DFT results

Compound	System	Method	Remark	Result
wurtzite CdS (P63mc) with Ga on 2.78% of the Cd sites (5.5×10²⁰ cm⁻³)	periodic array of neutral dopants, at the undoped r2SCAN+rVV10 lattice, no spin-orbit coupling	HSE06 on r2SCAN geometries	not checked against measurements	Fermi-surface band velocity as a fraction of the undoped band's, corrected for folding by the dopant superlattice 1.01; Bloch character of the unfolded band at the Fermi energy 92 %; Ga-projected weight of the band at E_F 5.3 %; contribution of the replaced host atom to the band at the Fermi surface before doping 1.3 %
reactant complex of the gas-phase abstraction Ru(Me-amd)2(CO)2 + CH3 → Ru(CH3NC(CH2)NCH3)(Me-amd)(CO)2 + CH4	doublet; Me-amd: N,N'-dimethylacetamidinate	ωB97M-V//ωB97X-D3(BJ)	not checked against measurements	ΔH(298 K) relative to separated reactants -5.3 kJ mol⁻¹